At the r2SCAN+rVV10 with HSE06 band edges level, the rhombohedral NaTmS$_2$ (10$\bar{1}$4)/tetragonal Cu$_2$ZnSnSe$_4$ (001) heterointerface (remark: 4f levels left out) shows a valence band discontinuity ΔE$_v$ (positive if higher in NaTmS$_2$) of -1.28 eV and a conduction band discontinuity ΔE$_c$ (positive if higher in NaTmS$_2$) of 1.12 eV.
According to r2SCAN+rVV10 with HSE06 band edges, the tetragonal AgInS$_2$ (101)/hexagonal MoSe$_2$ (0001) heterointerface has a valence band discontinuity ΔE$_v$ (positive if higher in AgInS$_2$) of -0.66 eV and a conduction band discontinuity ΔE$_c$ (positive if higher in AgInS$_2$) of -0.61 eV.